Calculated properties

We ran ωB97M-V/SMD//B3LYP-D4 with no outer waters on [Au(C$_2$H$_3$N$_3$)(H$_2$O)$_3$]³⁺ in aqueous solution (square planar, singlet, ligand bound by 1 ring N, protonated at ring N; ligand, in any protonation state: 1,2,4-triazole) and found that its partial charge on Au from IAO population analysis is 1.57 e, its intrinsic atomic orbital charge on the 1,2,4-triazole ligand is 0.53 e, its ⟨q$_{IAO}$⟩ of the H₂O ligands is 0.30 e and its highest IAO charge on any H atom is 0.483 e.

When the [Au(C$_5$H$_7$O$_2$)(H$_2$O)$_3$]²⁺ complex in water (square planar, singlet, ligand bound by 1 C; ligand, in any protonation state: acetylacetonate) is calculated with ωB97M-V/SMD//B3LYP-D4 with no outer waters (remark: a structure keeps a stray imaginary mode), the partial charge on Au from IAO population analysis is 1.36 e, the intrinsic atomic orbital charge on the acetylacetonate ligand is 0.06 e, the ⟨q$_{IAO}$⟩ of the H₂O ligands is 0.19 e and the highest IAO charge on any H atom is 0.466 e.

We ran ωB97M-V/SMD//B3LYP-D4 with no outer waters on the aqueous species Au(CH$_4$N$_2$S)$_2$⁺ (linear, singlet, ligand bound by 2 S; ligand, in any protonation state: thiourea) and found that its partial charge on Au from IAO population analysis is 0.35 e, its mean intrinsic atomic orbital charge per thiourea ligand is 0.33 e and its highest IAO charge on any H atom is 0.363 e.

When aqueous [Au(NH3)4]³⁺ (square planar, singlet) is calculated with ωB97M-V/SMD//B3LYP-D4 with no outer waters, the partial charge on Au from IAO population analysis is 1.40 e, the ⟨q$_{IAO}$(NH3)⟩ per ligand is 0.40 e and the highest IAO charge on any H atom is 0.383 e.